Computed values

| formula | case | functional | remark | result |
|---|---|---|---|---|
| α-cristobalite SiO2(101) with 4.9 Q3 silanols (single Si-OH) per nm² | reaction Mo(CO)6 → Mo(CO)5* + CO (neutral ligand's displacement), 1.63 nm² supercell | transition-state theory on r2SCAN+rVV10 | not checked against measurements | log10 of the rate of crossing the barrier in s⁻¹ (from the gas at 1 Torr, per free site, 100 °C) -10.1; log10 of the rate of crossing the barrier in s⁻¹ (from the gas at 1 Torr, per free site, 200 °C) -7.7; log10 of the rate of crossing the barrier in s⁻¹ (from the gas at 1 Torr, per free site, 300 °C) -6.2; log10 of the rate of crossing the barrier in s⁻¹ (from the gas at 1 Torr, per free site, 400 °C) -5.1; log10 of the rate constant of crossing the barrier in s⁻¹ (from the adsorbed state, 100 °C) -4.8; log10 of the rate constant of crossing the barrier in s⁻¹ (from the adsorbed state, 200 °C) -1.1 |
| F-terminated m-HfO2(-111) (18.3 F nm⁻²) | ligand transfer F* + In(CH3)3 → CH3* + InF(CH3)2, which hands CH3 to a top Hf atom (originally bonded to 5 F and 3 O), 1.31 nm² supercell | transition-state theory on HSE06-D3(BJ)//r2SCAN+rVV10 | r2SCAN+rVV10 missed its lab check on barriers; a barrierless path may exist; a lower path may exist; the products lie above the transition state; the starting site has a lower form; the surface is metastable, as it has a lower form | log10 of the rate of crossing the barrier in s⁻¹ (from the gas at 1 Torr, per free site, 150 °C) 0.5; log10 of the rate of crossing the barrier in s⁻¹ (from the gas at 1 Torr, per free site, 250 °C) 0.3; log10 of the rate of crossing the barrier in s⁻¹ (from the gas at 1 Torr, per free site, 350 °C) 0.2; log10 of the rate constant of crossing the barrier in s⁻¹ (from the adsorbed state, 150 °C) 4.7; log10 of the rate constant of crossing the barrier in s⁻¹ (from the adsorbed state, 250 °C) 5.9; log10 of the rate constant of crossing the barrier in s⁻¹ (from the adsorbed state, 350 °C) 6.8 |
| clean Ge(111)-2×2 adatom surface | reaction SiH2Cl2(g) → SiH2Cl* + Cl* (dissociative adsorption; SiH2Cl goes to the Ge rest atom and Cl to the Ge adatom) at an adatom and the nearest rest atom (bare Ge and bare Ge), 1.66 nm² supercell | transition-state theory on RPBE//r2SCAN+rVV10 | r2SCAN+rVV10 missed its lab check on barriers | log10 of the rate of crossing the barrier in s⁻¹ (from the gas at 1 Torr, per free site, 300 °C) -6.9; log10 of the rate of crossing the barrier in s⁻¹ (from the gas at 1 Torr, per free site, 400 °C) -5.7; log10 of the rate of crossing the barrier in s⁻¹ (from the gas at 1 Torr, per free site, 500 °C) -4.8 |
| otherwise H-covered Si(110) | reaction Ge2H6(g) → GeH3* + GeH3* (dissociative adsorption) at two bonded surface atoms (bare Ge and bare Ge), 1.25 nm² cell | transition-state theory on HSE06-D3(BJ)//r2SCAN+rVV10 with a CCSD(T) cluster correction | r2SCAN+rVV10 missed its lab check on barriers | log10 of the rate of crossing the barrier in s⁻¹ (from the gas at 1 Torr, per free site, 400 °C) -1.4; log10 of the rate of crossing the barrier in s⁻¹ (from the gas at 1 Torr, per free site, 600 °C) -0.7; log10 of the rate of crossing the barrier in s⁻¹ (from the gas at 1 Torr, per free site, 800 °C) -0.2; log10 of the rate of crossing the barrier in s⁻¹ (from the gas at 1 Torr, per free site, 1000 °C) 0.2; log10 of the rate constant of crossing the barrier in s⁻¹ (from the adsorbed state, 400 °C) 6.3; log10 of the rate constant of crossing the barrier in s⁻¹ (from the adsorbed state, 600 °C) 7.7 |
| clean W(110) | etch step SF6(g) → 3 F (each on 1 W) + SF3 (near the surface, with no covalent bond to it), where the SF3 is held as a cation (SF6 breaking its S-F bond), 1.13 nm² supercell | transition-state theory on RPBE//r2SCAN+rVV10 | not checked against measurements | log10 of the rate of crossing the barrier in s⁻¹ (from the gas at 1 Torr, per free site, 250 °C) -1.4; log10 of the rate of crossing the barrier in s⁻¹ (from the gas at 1 Torr, per free site, 600 °C) 0.8 |
| Si(001) surface with a 2×1 surface unit cell and Cl termination | reaction GeH4(g) + Cl* → H* + GeH3Cl(g) (exchange with a surface group; the two bonds swap partners) at a surface Si atom, 2.36 nm² supercell | transition-state theory on r2SCAN+rVV10 | not checked against measurements | log10 of the rate of crossing the barrier in s⁻¹ (from the gas at 1 Torr, per free site, 400 °C) -8.8; log10 of the rate of crossing the barrier in s⁻¹ (from the gas at 1 Torr, per free site, 600 °C) -6.0; log10 of the rate of crossing the barrier in s⁻¹ (from the gas at 1 Torr, per free site, 800 °C) -4.2; log10 of the rate of crossing the barrier in s⁻¹ (from the gas at 1 Torr, per free site, 1000 °C) -3.0 |
| beta-Si3N4 (0001) surface, 6.0 NH2/nm² + 6.0 NH/nm² | reaction N-GaEt2* + NH3 → N-GaEt(NH2)* + C2H6 (co-reactant's ligand exchange; following N-H* + GaEt3 → N-GaEt2* + C2H6; the grafted Ga is bonded to one N and one NH2 of the surface), 1.50 nm² supercell | transition-state theory on r2SCAN+rVV10 | this method missed its lab check on barriers | log10 of the rate of crossing the barrier in s⁻¹ (from the gas at 1 Torr, per free site, 100 °C) -10.6; log10 of the rate of crossing the barrier in s⁻¹ (from the gas at 1 Torr, per free site, 200 °C) -7.6; log10 of the rate of crossing the barrier in s⁻¹ (from the gas at 1 Torr, per free site, 300 °C) -5.6; log10 of the rate of crossing the barrier in s⁻¹ (from the gas at 1 Torr, per free site, 400 °C) -4.2; log10 of the rate constant of crossing the barrier in s⁻¹ (from the adsorbed state, 100 °C) -6.0; log10 of the rate constant of crossing the barrier in s⁻¹ (from the adsorbed state, 200 °C) -1.9 |
| clean Ge(001) 2×1 | reaction SiH3CH3(g) → SiH2CH3* + H* (dissociative adsorption; SiH2CH3 goes to the Ga atom and H to the Ge atom) at the two atoms of one dimer (bare Ge and bare Ga), 2.56 nm² supercell | transition-state theory on rev-vdW-DF2//r2SCAN+rVV10 | r2SCAN+rVV10 missed its lab check on barriers; one fragment hasn't reached its own site | log10 of the rate of crossing the barrier in s⁻¹ (from the gas at 1 Torr, per free site, 300 °C) -2.0; log10 of the rate of crossing the barrier in s⁻¹ (from the gas at 1 Torr, per free site, 400 °C) -1.4; log10 of the rate of crossing the barrier in s⁻¹ (from the gas at 1 Torr, per free site, 500 °C) -1.0; log10 of the rate constant of crossing the barrier in s⁻¹ (from the adsorbed state, 300 °C) 5.6; log10 of the rate constant of crossing the barrier in s⁻¹ (from the adsorbed state, 400 °C) 6.6; log10 of the rate constant of crossing the barrier in s⁻¹ (from the adsorbed state, 500 °C) 7.3 |
| α-AlF3 (01-12) surface with one additional AlF3 unit on it | ligand transfer F* + HCl → Cl* + HF, which hands Cl to the added Al atom (originally bonded to 5 F), 1.92 nm² supercell | transition-state theory on RPBE//r2SCAN+rVV10 | r2SCAN+rVV10 missed its lab check on barriers; a higher saddle may lie on the way; the barrier may be largely the molecule's release from another site | log10 of the rate of crossing the barrier in s⁻¹ (from the gas at 1 Torr, per free site, 150 °C) -7.4; log10 of the rate of crossing the barrier in s⁻¹ (from the gas at 1 Torr, per free site, 250 °C) -5.5; log10 of the rate of crossing the barrier in s⁻¹ (from the gas at 1 Torr, per free site, 350 °C) -4.2; log10 of the rate constant of crossing the barrier in s⁻¹ (from the adsorbed state, 150 °C) -0.3; log10 of the rate constant of crossing the barrier in s⁻¹ (from the adsorbed state, 250 °C) 2.3; log10 of the rate constant of crossing the barrier in s⁻¹ (from the adsorbed state, 350 °C) 4.2 |
| bare GaN(11-20) | reaction GeH4(g) → GeH3* + H* (dissociative adsorption; GeH3 goes to the Ga atom and H to the N atom) at two bonded surface atoms (bare Ga and bare N), cell area 1.14 nm² | transition-state theory on HSE06-D3(BJ)//r2SCAN+rVV10 | r2SCAN+rVV10 missed its lab check on barriers | log10 of the rate of crossing the barrier in s⁻¹ (from the gas at 1 Torr, per free site, 700 °C) 2.3; log10 of the rate of crossing the barrier in s⁻¹ (from the gas at 1 Torr, per free site, 900 °C) 2.5; log10 of the rate of crossing the barrier in s⁻¹ (from the gas at 1 Torr, per free site, 1100 °C) 2.7; log10 of the rate constant of crossing the barrier in s⁻¹ (from the adsorbed state, 700 °C) 9.0; log10 of the rate constant of crossing the barrier in s⁻¹ (from the adsorbed state, 900 °C) 9.6; log10 of the rate constant of crossing the barrier in s⁻¹ (from the adsorbed state, 1100 °C) 10.1 |
| H-covered 4H-SiC(000-1) surface with steps one bilayer high | reaction SiH3(g) + H* → SiH4(g) (abstraction by a radical) at a surface Si atom at a step's edge, 2.62 nm² supercell | transition-state theory on ωB97M-V//r2SCAN+rVV10 with a CCSD(T) cluster correction | r2SCAN+rVV10 missed its lab check on barriers; a barrierless path may exist | log10 of the rate of crossing the barrier in s⁻¹ (from the gas at 1 Torr, per free site, 1100 °C) 4.1; log10 of the rate of crossing the barrier in s⁻¹ (from the gas at 1 Torr, per free site, 1350 °C) 4.3; log10 of the rate of crossing the barrier in s⁻¹ (from the gas at 1 Torr, per free site, 1600 °C) 4.5 |
| clean Si(001) 2×1 | reaction SiH3CH3(g) → SiH2CH3* + H* (dissociative adsorption; SiH2CH3 goes to the P atom and H to the Si atom) at the two atoms of one dimer (bare Si and bare P), 2.36 nm² supercell | transition-state theory on rev-vdW-DF2//r2SCAN+rVV10 | r2SCAN+rVV10 missed its lab check on barriers | log10 of the rate of crossing the barrier in s⁻¹ (from the gas at 1 Torr, per free site, 400 °C) 1.1; log10 of the rate of crossing the barrier in s⁻¹ (from the gas at 1 Torr, per free site, 600 °C) 1.2; log10 of the rate of crossing the barrier in s⁻¹ (from the gas at 1 Torr, per free site, 800 °C) 1.4; log10 of the rate of crossing the barrier in s⁻¹ (from the gas at 1 Torr, per free site, 1000 °C) 1.5; log10 of the rate constant of crossing the barrier in s⁻¹ (from the adsorbed state, 400 °C) 9.7; log10 of the rate constant of crossing the barrier in s⁻¹ (from the adsorbed state, 600 °C) 10.2 |